DFT results

Calculations on a W atom (bonded to 5 Cl, and to O of the surface) of intact adsorbed WCl5 on O-covered Ir(111) (0.25 ML, fcc sites, 2×2) (areal coverage of 0.98 per square nanometer) with RPBE ΔSCF on r2SCAN+rVV10 geometries (remark: not checked against measurements; a bond of the surface opens; less sure for a transition metal in a compound) yield a tungsten 4f7/2 core-electron binding energy shift (ΔCEBE) from W bonded to 6 F in gaseous WF<sub>6</sub>, after addition of the work function of the surface without adsorbate of -6.62 eV.

With r2SCAN ΔSCF on r2SCAN+rVV10 geometries, we obtain for a W atom (in Cl3W; bonded to 3 Cl, and to 4 Ru of the surface) of the adsorbed product of the step WCl4* → WCl3* + Cl* (earlier: WCl5 dissociates at its bond to Cl) on bare Ru(0001) (coverage 0.99 per nm²) (remark: not checked against measurements; the product may have lower forms; less sure for a transition metal in a compound) a tungsten 4f7/2 core-electron binding energy shift (ΔCEBE) from W bonded to 6 F in gaseous WF<sub>6</sub>, after addition of the work function of the surface without adsorbate of -8.81 eV, a W 4f7/2 BE shift due to initial-state effects, relative to W with bonds to 6 F in WF<sub>6</sub> vapor, with the adsorbate-free surface's WF added of -4.41 eV and a final-state (FS) term of the W 4f7/2 CLS (ref. W bound to 6 F in WF<sub>6</sub> gas, adsorbate-free surface WF added) of -4.40 eV.